At the r2SCAN+rVV10 shifted to the HSE06 gap level, BeRbCl3 (Cmc2_1) shows a refractive index n (λ → ∞) of 1.65, an optical dielectric constant of 2.71, a 589 nm refractive index of 1.66, a double refraction at long wavelengths of 0.015, an optical birefringence at 589 nm of 0.016 and an Abbe number Vd of 56.

According to r2SCAN+U shifted to the HSE06 gap, CoMnGaO4 (P4122) has a refractive index n (λ → ∞) of 2.15, an optical dielectric constant of 4.61, a 589 nm refractive index of 2.24, a double refraction at long wavelengths of 0.003, an optical birefringence at 589 nm of 0.003 and an Abbe number Vd of 15.